Task: estimate the r2SCAN result for BaFMgSb (space group P4/nmm, No. 129).
Answer: volume per atom 26 Å³ per atom

Q: What does vdW-DF give for chalcopyrite BCuS2 (-0.5% uniaxial strain along [110])?
A: The volume per atom is 15 Å³ per atom.

Task: estimate the HISS result for Mg4ZnS2Se3 (space group Imm2).
Answer: calculated min. direct gap 4.080 eV

Task: estimate the PET-OMAD-S (machine-learned potential) result for AlGaNP (space group P-4m2, No. 115).
Answer: volume per atom 15 Å³ per atom

Task: estimate the PBEsol+D3 result for SrCu2Te2 (space group I4/mmm).
Answer: volume per atom 23 Å³ per atom

Q: What does r2SCAN give for ilmenite-type ZnSnO3 (space group R-3)?
A: The static k value is 14.

Task: estimate the N12 result for LaRh2Y (space group Pm, No. 6).
Answer: electronic DOS in a window of about ±0.4 eV centered on the Fermi energy 0.516 states/eV per atom and LaRh–YRh mixing energy (Cmcm endmembers as reference) 5.840 meV per atom

Task: estimate the PBEsol result for ordered Hg0.25Cd0.75O (space group Pmmm, No. 47) (+3% uniaxial strain along [010], other dimensions held).
Answer: calculated Eg 0.0 eV